compound & case & functional & remark & result \\
\hline
the aqueous cleavage of the Si-Ge bond of SiH2(GeH3)-GeH3 (a cluster model of SiGe) by HF2⁻ & 6 further explicit waters, etchant at 1 mol/L, associative path & PBE0-D3(BJ)/SMD//B3LYP-D4 & this method missed its lab check; the change with temperature is unreliable; rough, as its top isn't a saddle; ωB97M-V's barriers for Ge and SiGe are far above those from measured etch rates & log10 of the Eyring rate per bond in s⁻¹ (80 °C, 1 mol/L of etchant) -2.2 \\
clean rutile SnO2(110) & ordered monolayer of the carboxylic acid C5H10O2 (R-COOH → RCOO* + H*, R = butyl, H* on a surface anion), 4.66 molecules per nm², 2 per cell & r2SCAN+rVV10 on rev-vdW-DF2 geometries & not checked against measurements; sensitive to the slab's thickness; not every molecule is bonded to the surface; protons moved, so the layer isn't quite the equation's product & reaction energy per molecule (from the uncoated surface and the gas, negative if favourable) -2.30 eV \\